With EAM (force field), we obtain for Co<sub>5</sub>PdNi<sub>4</sub> (P3m1, No. 156) (ε<sub>biax</sub> = -0.75% in the (0001) plane) an energy difference ΔE with respect to the unstrained lattice of 1.428 meV/atom and a mean in-plane stress σ<sub>∥</sub> (positive = tensile) of -2.706 GPa.